Calculated properties

intermetallic TaIr2Cu (Immm, orthorhombic) was studied in GAM, where its density of states within about 0.4 eV of the Fermi level equals 0.569 states/eV per atom. the strontium nitride SrN6 (Fddd, orthorhombic) was studied in r2SCAN+rVV10, where its volume equals 15 Å³ per atom. Within GGA-PBEsol, the calcium cadmium copper oxide CaCdCu4O6 (Pmm2, orthorhombic) is found to have an elastic Debye temperature of 319.3 K. Within GGA-PBEsol, the strontium magnesium sulfide Sr2MgS3 (P-3m1, trigonal) is found to have a static permittivity of 13.